SevenNet-l3i5 (machine-learned potential) gives YNi3Rh2 (space group No. 191) a C44 of 64.32 GPa, a highest Gamma-point phonon wavenumber of the calculated cell of 289.4 1/cm, a Hill-averaged Poisson ratio of 0.334, a longitudinal wave speed cL in a polycrystal of 5.282 km s⁻¹, a vt (polycrystal) of 2.640 km s⁻¹ and an elastic Debye temperature θD of 354.7 K.

PET-OMAD-S (machine-learned potential) gives Li2CdSnGe2 (space group No. 160) a C44 of 19.78 GPa, a Hill-averaged Poisson ratio of 0.295, a longitudinal wave speed cL in a polycrystal of 3.746 km s⁻¹, a vt (polycrystal) of 2.021 km s⁻¹ and an elastic Debye temperature θD of 244.1 K.

MACE-MPA-0 (machine-learned potential) gives CaFe2PAs (space group I4mm) a C44 of 62.93 GPa, a Hill-averaged Poisson ratio of 0.237, a longitudinal wave speed cL in a polycrystal of 5.705 km s⁻¹, a vt (polycrystal) of 3.349 km s⁻¹ and an elastic Debye temperature θD of 444.6 K.

SevenNet-0 (machine-learned potential) predicts that RuCoAl2 (space group P4/mmm) has a C44 of 72.97 GPa, a Hill-averaged Poisson ratio of 0.369, a longitudinal wave speed cL in a polycrystal of 6.192 km s⁻¹, a vt (polycrystal) of 2.822 km s⁻¹ and an elastic Debye temperature θD of 406.1 K.

DFT (PBE) predicts that LuSc3Ga2Al2O12 (space group No. 146) has a C44 of 73.99 GPa and a highest Gamma-point phonon wavenumber of the calculated cell of 681.8 1/cm.

rigid-ion Morse (force field) predicts that MgZn5O6 (space group No. 157) has a C44 of 42.43 GPa.

MACE-MPA-0 (machine-learned potential) gives NaLiTaNbO6 (space group R3) a C44 of 47.60 GPa, a highest Gamma-point phonon wavenumber of the calculated cell of 896.0 1/cm, a ΔH_mix relative to NaLiNb2O6 (R3) and NaLiTa2O6 (R3) of -0.749 meV atom⁻¹, a Hill-averaged Poisson ratio of 0.259, a longitudinal wave speed cL in a polycrystal of 5.561 km s⁻¹ and a vt (polycrystal) of 3.173 km s⁻¹.

MACE-MPA-0 (machine-learned potential) predicts that InGa4As5 (space group R3m) has a C44 of 23.47 GPa.

MACE-MPA-0 (machine-learned potential) gives ordered AlAs0.375P0.125Sb0.5 (space group No. 160) a C44 of 25.38 GPa, a highest Gamma-point phonon wavenumber of the calculated cell of 373.3 1/cm and a ΔH_mix relative to Al2AsSb (R3m) and Al2PSb (R3m) of 0.221 meV atom⁻¹.

Stillinger-Weber (force field) gives ordered ZnSe0.5Te0.5 (space group No. 156) a C44 of 28.31 GPa.

PET-OMat-S (machine-learned potential) predicts that TiMoCS (space group No. 187) has a C44 of 105.3 GPa.

PET-OMAD-S (machine-learned potential) predicts that ZnGeCSe (space group No. 160) has a C44 of 44.07 GPa.